## HfMgZn4 [#51], 2:2 superlattice
PBE results
mean distance from Hf to its 16 nearest neighbours: 3.072 Å